trigonal Ba3OS2 (P-3m1, No. 164), neutral S-site vacancy (V_S), 24-site supercell; r2SCAN (remark: doubtful: the moment doesn't fit the electron count, so bands are partly filled on this k-mesh); total spin magnetic moment of the cell: 1.103 μ_B; maximum site-projected spin moment: 0.019 μ_B
orthorhombic Zr3SnN (100) surface (Cmcm, No. 63), 5.1 Å thick layer; vdW-DF2 (remark: doubtful: it includes the strain energy of another functional's geometry); surface energy γ: 1.47 J/m²